DFT results

Ti$_2$Cu$_2$In (#139) by r2SCAN => bulk modulus 119 GPa
güggenite (Cu$_2$MgO$_3$) by PBE => bulk modulus 96 GPa
Au$_2$InSn$_2$ (#186) by r2SCAN => bulk modulus 78 GPa
Ni$_4$SiP$_3$ (#6), spin polarisation off by r2SCAN => bulk modulus 160 GPa